- alpha-Al2O3 [R-3c], Cl on O's site next to F on O's site, charge 0, atom: Al with 2 O at 1.80 to 1.86 Å, 1 F at 1.88 Å and 1 Cl at 2.23 Å, 1.3 Å from the defect: PBEsol ΔSCF on r2SCAN geometries (remark: such values missed their lab check, which had only other elements) change in aluminum 2p binding energy from its perfect-crystal value -0.81 eV
- AlN, substitutional germanium impurity at the aluminum site, charge -1, atom: Al with 5 N at 1.95 to 2.05 Å, 4.7 Å from the defect: r2SCAN ΔSCF (remark: such values missed their lab check, which had only other elements) change in aluminum 2p binding energy from its perfect-crystal value -0.75 eV, Al 2p initial-state CLS vs. defect-free bulk -0.63 eV, final-state contribution to the Al 2p core-level shift relative to the perfect crystal -0.12 eV